We ran transition-state theory on optB88-vdW//r2SCAN+rVV10 on the reaction HfCl4 → HfCl3* + Cl* on amorphous TiO2 with 4.1 OH/nm² (10 Pa gas pressure, 1.46 nm² cell) (remark: r2SCAN+rVV10 missed its lab check on sticking probabilities; one patch of a glass that a learned potential made) and found that its log10(k/s⁻¹) from the adsorbed state at 250 °C is 6.2.

When an O atom (bonded to 1 In, 1 Ga and 1 Zn at 1.88 to 2.12 Å) in In-Ga-Zn oxide (amorphous, 3:1:1 metal atomic ratio) (pristine, quenched model 1) is calculated with r2SCAN with semicore states (remark: such values missed their lab check; a learned potential made the glass), the C_Q (e²qQ/h) of ¹⁷O is 5.75 MHz.

When a surface Ni atom (bonded to 6 Al and 4 Ni, and to C of the adsorbate; level with the adsorbate-free surface's top heavy atom) beside intact adsorbed hexafluoroacetylacetone (enol) on NiAl(110) (clean surface) (surface coverage 1.08 nm⁻²) is calculated with r2SCAN ΔSCF on r2SCAN+rVV10 geometries (remark: its lab check passed, but had no case like this), the Fermi-referenced Ni 2p3/2 XPS binding energy calibrated to a single measured peak is 852.94 eV, the Ni 2p3/2 CLS relative to the substrate component is 0.07 eV, the initial-state Ni 2p3/2 chemical shift referenced to the substrate signal is 0.16 eV and the final-state term of ΔE_B(Ni 2p3/2) relative to the substrate peak is -0.09 eV.

We ran r2SCAN (VASP) on Sc on Ru's site at the intrinsic stacking fault on (111) in Ru in Fm-3m and found that its relaxation volume far from the fault is 6.3 Å³.

When bixbyite-type In2O3(111) with 3.4 HBr per nm² adsorbed on the clean surface (surface unit cell of 1.78 nm²) is calculated with r2SCAN+rVV10, the HOMO level of the slab's upper half relative to vacuum is -7.20 eV and the vacuum-referenced CBM projected on the upper half of the slab is -5.84 eV.

We ran rev-vdW-DF2 on solid Ga(dmae)2Cl (molecular crystal, space group Pna21, 4 formula units per primitive cell, an ordered model of a disordered crystal) (remark: this method missed its lab check on differences between like compounds) and found that its zero-point energy contribution to the sublimation enthalpy is -3.5 kJ/mol.

We ran scalar-relativistic LDA on the neon–barium neutral-atom pair in isolation (lowest electronic state found, classical scattering, repulsive part of the potential, vs. center-of-mass energy) (remark: not checked against measurements) and found that its transport cross section at 100 eV is 3.54 Å², its transport cross section at 300 eV is 2.12 Å² and its transport cross section at 1000 eV is 1.06 Å².

We ran rev-vdW-DF2 on the reaction SiH2OC(CH3)(CHC(CH3)(O))* → acac* + SiH2* on Ir(111) (acac: acetylacetonate) (remark: not checked against measurements; a pose with a barely broken bond is lower) and found that its reaction energy for separately adsorbed reactants and products is 0.15 eV.

When migration of the Au_Co–Vac_Co pair in CaF2-type CoSi2 (path: the lowest for long-range travel) is calculated with r²SCAN (remark: not checked against measurements), the ΔP_min, lowest principal value of the transition-state elastic dipole tensor less the orientational average of the ground-state one (P > 0 for expansion) is 2.9 eV, the middle eigenvalue of ΔP = P_saddle − ⟨P_ground state⟩, with ⟨ ⟩ the average over orientations (positive for lattice expansion) is 5.3 eV and the maximum eigenvalue of the elastic dipole difference P_saddle − ⟨P_gs⟩, with ⟨ ⟩ the average over orientations (positive = expansive) is 9.3 eV.

We ran r²SCAN on Al at the coincidence interface of Ir(111) with cubic (3C) SiC(111) terminated by Si (area per solute 0.77 nm², supercell with 4:3 surface cells, rotation angle 30°, in-plane strains in SiC of 1.9% and 1.9%) (remark: this method missed its lab check; an idealized interface, with no sites tried inside the SiC; the conductor would break within itself first) and found that its ΔW_sep per solute atom (Rice-Wang), solute on the Ir fracture surface, negative for embrittlement is -0.11 eV and its segregation-induced change in ideal work of fracture per unit area, solute ending up on the Ir fracture surface is -0.02 J/m^2.

We ran ωB97X-D3(BJ) on the transition state of the gas-phase oxidative addition IrCp(CO) + HCl → IrHCpCl(CO) (on the triplet surface) and found that its length of the Cl-H bond being cleaved is 1.89 Å, its MBO(Cl–H) for the breaking bond is 0.25, its bond-forming Ir···Cl distance is 2.89 Å, its Ir–Cl Mayer bond order (forming bond) is 0.35, its bond-forming Ir···H distance is 1.64 Å and its Ir–H Mayer bond order (forming bond) is 0.69.

When an O atom (bonded to 1 Ga and 3 Zn; to 1 Ga and 2 Zn without the defect; 3.93 Å from the defect) at an O vacancy holding two H (charge +2; as one H on metal and a hydroxyl; the missing O was bonded to 2 In and 1 Ga; nearest metals Ga at 1.8 Å, In at 2.4 Å, Zn at 2.9 Å, In at 3.0 Å and In at 3.7 Å) in amorphous InGaZnO4 quenched at 270 K/ps is calculated with LAK on r2SCAN geometries (remark: such values missed their lab check; a learned potential made the glass), the C_Q (e²qQ/h) of ¹⁷O is -2.89 MHz.

When the rhodium complex Rh(cyclo-CCHCHCHCH)(CO)2 adsorbed on the (111) face of Rh is calculated with r2SCAN+rVV10//rev-vdW-DF2 (remark: the same calculation in rev-vdW-DF2 missed its lab check; a ligand is bound by another atom than usual; the slab's lower magnetic state isn't used), the formation energy w.r.t. Rh(s) + CH4(g) + H2O(g) + H2(g) is 7.31 eV.

When Te replacing Cu at the Σ5 [001](210) symmetrical tilt boundary of fcc Cu (GB coverage: 1 Te/(0.14 nm²), loading: tension along the GB normal, T: 0 K, lateral lattice: fixed, bicrystal: 30 sites, min. width: 3.6 Å, GB spacing: 12 Å) is calculated with PBEsol (remark: not checked against measurements; usually a few % past an instability), the ideal tensile strength (ITS, max. normal stress) is 12.0 GPa.

We ran r²SCAN on a vacancy of O in HfSiO4 in I41/amd (charge +2) (remark: such values missed their lab check) and found that its O 1s initial-state CLS (binding-energy scale, perfect-crystal reference) of one atom at a distance of 2.3 Å from the defect centre is 0.88 eV, its O 1s initial-state CLS (binding-energy scale, perfect-crystal reference) of one atom at a distance of 2.4 Å from the defect centre is 1.09 eV, its initial-state O 1s core-level binding energy shift relative to the pristine crystal, averaged over 2 atoms at 2.7 Å from the defect center (lower value of 2 inequivalent site types at that distance) is 0.42 eV, its initial-state O 1s core-level binding energy shift relative to the pristine crystal, averaged over 2 atoms at 2.7 Å from the defect center (higher value of 2 inequivalent site types at that distance) is 0.61 eV, its initial-state O 1s BE shift vs. the perfect crystal (avg. of 2 atoms, 2.8 Å from defect center) is 0.73 eV and its initial-state O 1s BE shift vs. the perfect crystal (avg. of 2 atoms, 3.0 Å from defect center) is 0.55 eV.

When the reaction of [TiOF3(OH)]²⁻ with HF in water to give [TiOF4]²⁻ and H2O is calculated with ωB97M-V/SMD//B3LYP-D4 with 12 explicit outer waters plus a DLPNO-CCSD(T) correction found without them (remark: not checked against measurements, and ωB97M-V/SMD's mean absolute error on binding constants is 1.8 log units), the log K value for the reaction at 25 °C is 5.5.

We ran ωB97M-V//ωB97X-D3(BJ) on gas-phase PClBr2 fragmenting into PClBr and atomic bromine (remark: not checked against measurements) and found that its bond dissociation energy (BDE) at 0 K is 2.56 eV.

When gaseous Ga(dmae) (name: (2-dimethylaminoethoxo)gallium) is calculated with ωB97M-V without VV10//ωB97X-D3(BJ), the magnitude of the dipole moment is 4.26 D.

When single hydrogen atom at an oxygen vacancy site in amorphous In-Ga-Zn oxide, cation ratio In:Ga:Zn = 4:1:1 is calculated with HISS (remark: a learned potential made the glass; not checked against measurements; leaves out sites that trap nothing; some of its traps are shallow in r2SCAN, and may ionise in a larger cell), the standard deviation among sites of the thermodynamic charge transition level (+1/-1) is 0.34 eV and the site-to-site variation (standard deviation) of the +1/-1 level, after any energetically favourable hop at each charge is 0.35 eV.

When SiH2OH adsorbed on Mo(110) is calculated with optB88-vdW//rev-vdW-DF2 (remark: the same calculation in rev-vdW-DF2 missed its lab check; some starts fell apart, so it may be short-lived), the energy of formation from H2O(g), SiH4(g) and H2(g) is -2.76 eV.

When the ligand transfer O* + CCl4 → O-CCl3* + Cl*, which hands Cl to a top Ga atom (originally bonded to 3 O) on clean (010)-oriented β-Ga2O3 slab (surface unit cell of 1.37 nm²) is calculated with rev-vdW-DF2//r2SCAN+rVV10 (remark: not checked against measurements; the surface is metastable, as it has a lower form), the E_ads before reaction (negative = bound) is -0.71 eV and the energy of the product relative to the separated reactants is -2.71 eV.

When vacancy-compensated Yb-doped ZrO2 (monoclinic, P21/c) with 18.8% Yb on cation sites and 4.69% vacancies on O sites (0 GPa, Zr26Yb6O61 quasirandom supercell, single configuration) is calculated with r²SCAN (remark: not checked against measurements; the monoclinic phase is strongly distorted; 4f levels left out), the computed band gap E_g (counting any defect levels) is 4.2 eV.

We ran HSE06 on r2SCAN+rVV10 geometries on vacancy-compensated Ba-doped Pca2₁ ZrO2, Ba on 6.25% of cation sites and vacancies on 3.12% of O sites ((111) film, in-plane biaxial strain +2%, a single quasi-random Zr30Ba2O62 configuration) (remark: not checked against measurements; the polar phase is strongly distorted) and found that its computed band gap E_g (counting any defect levels) is 5.2 eV.

When the ligand transfer F* + SiCl2(CH3)2 → Cl* + SiFCl(CH3)2, which hands Cl to a top Si atom (originally bonded to 3 O and 1 F) on am-SiO2 with 4.1 F per nm² of surface (surface unit cell of 1.45 nm²) is calculated with RPBE//r2SCAN+rVV10 (remark: r2SCAN+rVV10 missed its lab check on barriers; one patch of a glass that a learned potential made), the forward activation barrier starting from the adsorbed reactant is 1.84 eV, the transition-state energy vs. reactants at infinite separation is 2.27 eV, the energy barrier of the back reaction from the adsorbed products is 1.62 eV and the overall energy barrier, desorption included (largest energy rise from any state to any later state) is 2.27 eV.

When 6-layer MoSe2 with AbA BcB CaC AbA BcB CaC stacking (stacking written from the bottom layer up, anion sites capitalized) is calculated with rev-vdW-DF2 with spin-orbit coupling (remark: not checked against measurements), the projected weight of the highest-energy valence band state on layer 6 from the bottom is 20 %, the CB edge position (0.56 of the way from the zone centre to K) vs. top vacuum level is -4.502 eV, the CBM weight on layer 1 from the bottom is 26 %, the CBM weight on layer 2 from the bottom is 39 %, the CBM weight on layer 3 from the bottom is 24 % and the CBM weight on layer 4 from the bottom is 9 %.

We ran r²SCAN on a Si dangling bond (backed by three Si, a model of the Pb1 centre) near the interface of SiO2 on Si(001) under 1.5% biaxial compression (1.0 angstroms inside the silicon from interface 1) (remark: one site in one model; the same calculation in HSE06 failed its lab check) and found that its Hubbard U of the defect level, U_eff, with q = 0 as the middle charge state is 0.91 eV.

We ran r2SCAN+rVV10 on the reaction Ni* + 2 Cl* + 2 CH3SH(g) → Ni vacancy + Ni(SCH3)2(g) + 2 HCl(g) at a top Ni atom (originally bonded to 5 Cl) on NiCl2(10-14) (1.44 nm² cell) (remark: this method missed its lab check on which materials etch; another spin state is close in energy) and found that its overall reaction energy, normalized per atom removed is 4.18 eV.

We ran r2SCAN ΔSCF on r2SCAN+rVV10 geometries on an N atom (in H7NSi3; bonded to 3 Si, and to Ti of the surface) of reacted trisilylamine (split into H8NSi3 (on Si and Ti) and H (on Si and Ti)) on bare C54-phase TiSi2(001) (surface coverage 0.64 nm⁻²) (remark: not checked against measurements; the thin slab distorts; the surface is metastable, as it has a lower form; other products may be lower) and found that its work-function-corrected N 1s binding energy shift vs. N with 3 bonded Si neighbours in SiH3(NSi2H6) vapour (Φ of the adsorbate-free surface added) is -2.38 eV, its initial-state contribution to ΔCEBE(N 1s) w.r.t. N bonded to 3 Si in an isolated SiH3(NSi2H6) molecule, with the work function φ of the adsorbate-free slab added is 0.38 eV and its relaxation contribution to the N 1s chemical shift relative to N bonded to 3 Si in the free SiH3(NSi2H6) molecule, after addition of the adsorbate-free substrate's work function is -2.76 eV.

We ran r2SCAN+rVV10 on one Mn adatom on free-standing graphene with an isolated C vacancy at a biaxial tensile strain of 2% (remark: this method missed its lab check) and found that its binding energy at the most stable site, relative to the free atom (positive = bound) is 6.38 eV, its transition-state energy for penetration relative to the free atom is -4.26 eV, its energy relative to bulk Mn at its deepest site is -2.93 eV and its energy change on moving one Mn atom from the bulk to the transition state for crossing the sheet is -0.80 eV.

When bis(ethylcyclopentadienyl)ruthenium adsorbed on a full inhibitor layer of HCOOH (bound by HCOOH + NH2* → CHO2* + NH3; 4.3 per nm²) on non-crystalline Si3N4 with 4.3 surface NH2 and 4.3 surface NH per square nanometer (1.16 nm² surface unit cell) is calculated with rev-vdW-DF2//r2SCAN+rVV10 (remark: not checked against measurements; one patch of a glass that a learned potential made; the slab has a lower form), the adsorption energy for molecular (undissociated) adsorption, negative if favorable is -0.98 eV.

When the point defect P_O in monoclinic HfO2 (O sublattice position coordinated by 3 Hf atoms, mean separation 2.08 Å, total spin magnetization 0 μB (charge state +5), 1 μB (charge state +4), metastable state of the +4 defect) is calculated with HISS (remark: it has rearranged away from the named sites; one charge is never the lowest (negative U); an unsure charge correction), the generalised configuration coordinate offset ΔQ between the +5 and +4 charge states is 4.79 amu^½ Å and the largest single-atom relaxation between charge states +5 and +4 is 0.42 Å.

We ran scalar-relativistic LDA on the arsenic–lutetium neutral-atom pair in isolation (spin-polarized (unrestricted), lowest state found) (remark: unlike r2SCAN's) and found that its number of unpaired electrons (n_α − n_β) at r = 1.2 Å is 0.00.